Simulation summary

We ran transition-state theory on optB88-vdW//r²SCAN+rVV10 (no better than guessing on published processes) on the initial uptake of bis(2,4-dimethylpentadienyl)ruthenium after the inhibitor acetylacetone (enol) (100 Pa; a layer with a one-molecule gap in each cell wherever it stays) on bare Ru(0001) versus amorphous Si3N4 with 4.3 NH2 and 4.3 NH per nm² (precursor at 10 Pa) (remark: r2SCAN+rVV10 missed its lab check on sticking probabilities; first steps on ideal surfaces, not a film's selectivity; one patch of a glass that a learned potential made; the slab has a lower form; this approach missed its lab check on selectivity; uptake on Ru(0001) may be too high) and found that its log10 of the uptake rate ratio of Ru(0001) to Si3N4 at 150 °C is 23.2, its log10 of the uptake rate ratio of Ru(0001) to Si3N4 at 250 °C is 18.4 and its log10 of the uptake rate ratio of Ru(0001) to Si3N4 at 350 °C is 15.2.